DFT results

| crystal | case | theory | remark | result |
|---|---|---|---|---|
| α-cristobalite SiO2(101) with 4.9 single silanols per nm² | band of the C-N stretch of N bonded to C and Mo (mixed with the rock of CH3 bonded to C; skeletal bend at C bonded to three C and N; the lower in wavenumber of 2 such; one mode per cell) at the reacting site after the step O-H* + Mo(NtBu)2(NMe2)2 → O-Mo(NtBu)2(NMe2)* + HNMe2, 1.6 nm² cell | rev-vdW-DF2 | such values missed their lab check in r2SCAN+rVV10; the product may have lower forms | ω$_{harm}$ 1176 cm⁻¹ |
| β-Si3N4(0001) with 6.0 NH2 and 6.0 NH per nm² | band of the C-H stretch of CH bonded to two C and Ru (5 modes per cell) at the reacting site after the step N-H* + RuCp2 → N-Ru(C5H5)* + CpH, 1.5 nm² cell | rev-vdW-DF2 | such values missed their lab check in r2SCAN+rVV10; the product may have lower forms | intensity-weighted centroid of the harmonic frequencies 3117 cm⁻¹ |